{"compound": "HfTaMo14", "space_group": "Cmmm", "method": "r²SCAN", "bulk resistivity times mean free path along the axis where the product is largest [×10⁻¹⁶ Ω m²]": 9.63}
{"compound": "Ca2Mg3Ga4", "space_group": "Cmce", "method": "r²SCAN", "bulk resistivity times mean free path along the axis where the product is largest [×10⁻¹⁶ Ω m²]": 34.3}
{"compound": "SrAuZn2In", "space_group": "I4mm", "method": "r²SCAN", "bulk resistivity times mean free path along the axis where the product is largest [×10⁻¹⁶ Ω m²]": 16.9}
{"compound": "ZrPd7", "space_group": "I4/mmm", "method": "r²SCAN", "bulk resistivity times mean free path along the axis where the product is largest [×10⁻¹⁶ Ω m²]": 18.6}
{"compound": "Mn2Ni3Ga", "space_group": "P-3m1", "method": "r²SCAN", "bulk resistivity times mean free path along the axis where the product is largest [×10⁻¹⁶ Ω m²]": 11.2, "spin polarization of the current [%]": 68}
{"compound": "Rh2PtCu", "space_group": "R3m", "method": "r²SCAN", "bulk resistivity times mean free path along the axis where the product is largest [×10⁻¹⁶ Ω m²]": 7.77}
{"compound": "La4Ag2Au5", "space_group": "P2/m", "method": "r²SCAN", "bulk resistivity times mean free path along the axis where the product is largest [×10⁻¹⁶ Ω m²]": 19.0}
{"compound": "Fe2CoAl", "space_group": "Immm", "method": "r²SCAN", "bulk resistivity times mean free path along the axis where the product is largest [×10⁻¹⁶ Ω m²]": 13.1, "spin polarization of the current [%]": 58}
{"compound": "Mg2FeRuGe2", "space_group": "Ibam", "method": "r²SCAN", "bulk resistivity times mean free path along the axis where the product is largest [×10⁻¹⁶ Ω m²]": 63.7}
{"compound": "Ti4GaPN2", "space_group": "P-6m2", "method": "r²SCAN", "bulk resistivity times mean free path along the axis where the product is largest [×10⁻¹⁶ Ω m²]": 22.8}
{"compound": "La3Ni4Si4", "space_group": "Immm", "method": "r²SCAN", "bulk resistivity times mean free path along the axis where the product is largest [×10⁻¹⁶ Ω m²]": 23.9}
{"compound": "HfMnNiAl5", "space_group": "I4mm", "method": "r²SCAN", "bulk resistivity times mean free path along the axis where the product is largest [×10⁻¹⁶ Ω m²]": 18.1, "spin polarization of the current [%]": 29}
{"compound": "Y3Mg2RhIr2Zn", "space_group": "Amm2", "method": "r²SCAN", "bulk resistivity times mean free path along the axis where the product is largest [×10⁻¹⁶ Ω m²]": 23.5}
{"compound": "TaW4Mo3", "space_group": "Pmmm", "method": "r²SCAN", "bulk resistivity times mean free path along the axis where the product is largest [×10⁻¹⁶ Ω m²]": 10.0}
{"compound": "Hf2ZrPd4Si4", "space_group": "Immm", "method": "r²SCAN", "bulk resistivity times mean free path along the axis where the product is largest [×10⁻¹⁶ Ω m²]": 116}
{"compound": "La3Ag4Zn2", "space_group": "C2/m", "method": "r²SCAN", "bulk resistivity times mean free path along the axis where the product is largest [×10⁻¹⁶ Ω m²]": 23.4}
{"compound": "Sc5MgAg4", "space_group": "P4/mmm", "method": "r²SCAN", "bulk resistivity times mean free path along the axis where the product is largest [×10⁻¹⁶ Ω m²]": 13.7}
{"compound": "SrAu2Si2", "space_group": "I4/mmm", "method": "r²SCAN", "bulk resistivity times mean free path along the axis where the product is largest [×10⁻¹⁶ Ω m²]": 20.1}
{"compound": "WC-type HfS", "space_group": "P-6m2", "method": "r²SCAN", "bulk resistivity times mean free path along the axis where the product is largest [×10⁻¹⁶ Ω m²]": 215}
{"compound": "Y6Zn2S", "space_group": "P21/c", "method": "r²SCAN", "bulk resistivity times mean free path along the axis where the product is largest [×10⁻¹⁶ Ω m²]": 114, "spin polarization of the current [%]": 89}
{"compound": "La4Co3Al16", "space_group": "P4/mmm", "method": "r²SCAN", "bulk resistivity times mean free path along the axis where the product is largest [×10⁻¹⁶ Ω m²]": 130}
{"compound": "LaIrPtSn2", "space_group": "P4/nmm", "method": "r²SCAN", "bulk resistivity times mean free path along the axis where the product is largest [×10⁻¹⁶ Ω m²]": 38.7}
{"compound": "La3Sn7", "space_group": "Cmmm", "method": "r²SCAN", "bulk resistivity times mean free path along the axis where the product is largest [×10⁻¹⁶ Ω m²]": 31.5}
{"compound": "Mg3Ag5Sn", "space_group": "P63/mcm", "method": "r²SCAN", "bulk resistivity times mean free path along the axis where the product is largest [×10⁻¹⁶ Ω m²]": 18.7}